Simulation summary

interstitial C atom close to the interface between SiO2 and 4H-SiC(11-20), 6.4 Å into the 4H-SiC from interface 1, bonded to 1 C + 2 Si at charge +2, bonded to 1 C + 3 Si at charge -2
functional: hybrid DFT (HSE06)
remark: one site in one model; this method missed its lab check
ε_vert(+1 → 0) − E_VBM of 4H-SiC: 2.14 eV
reorganization energy in the final charge state, q = +1 → 0: 0.53 eV
ε_vert(0 → +1) − E_VBM of 4H-SiC: 1.13 eV
reorganization energy in the final charge state, q = 0 → +1: 0.48 eV
ΔQ = (Σ mi ΔR_i²)^½ between charge states +1 and 0: 1.1 amu^½ Å